According to r2SCAN, Mg4IrAg2 in R-3m has an electric field gradient Vzz at Ag of -1.95 ×10²¹ V/m² and a quadrupole asymmetry parameter for silver of 0.00.
At the r2SCAN level, the Sr-Mg compound SrMg₁₂ in I4/mmm shows an electric field gradient Vzz at Sr of 0.62 ×10²¹ V/m², a quadrupole asymmetry parameter for strontium of 0.00, a magnitude of the Sr quadrupole coupling constant of 4.56 MHz and a highest ν_NQR(Sr) of 0.760 MHz.
At the r2SCAN level, copper germanide (Cu₃Ge) in Imm2 shows an electric field gradient Vzz at Ge of 5.68 ×10²¹ V/m², a quadrupole asymmetry parameter for germanium of 0.69, a magnitude of the Ge quadrupole coupling constant of 26.9 MHz and a highest ν_NQR(Ge) of 4.31 MHz.
According to r2SCAN, lanthanum magnesium gallium nitride (La₂MgGaN) in P4/mmm has an electric field gradient Vzz at La of -21.3 ×10²¹ V/m², a quadrupole asymmetry parameter for lanthanum of 0.37, a magnitude of the La quadrupole coupling constant of 106 MHz, a highest ν_NQR(La) of 22.4 MHz, an electric field gradient Vzz at Mg of -3.44 ×10²¹ V/m² and a quadrupole asymmetry parameter for magnesium of 0.00.